Calculated properties

GFN1-xTB (tight binding) gives a neutral missing germanium atom (next to 2 Ge and 2 Si) in Ge<sub>3</sub>Si<sub>8</sub>C (Cm) (cell size N<sub>atoms</sub> = 36) a DOS within ~0.4 eV of E<sub>F</sub> of 0.240 states/eV per atom.
HISS gives the (11-20) surface of MgTiN2 (R-3m) (13.5 Å film) a CBM depth below vacuum of 2.74 eV.
DFT (PBEsol) predicts that the (1 0 0) surface of SrMgSn (Pnma) (slab thickness = 12.1 Å) has a work function of 4.21 eV.
hybrid DFT (HSE06) predicts that K2H2AlOF5 (Cmcm) has a calculated widest DOS gap near the Fermi level E<sub>F</sub> of 8.065 eV and a calculated energy separation between the highest filled and lowest empty states of 8.065 eV.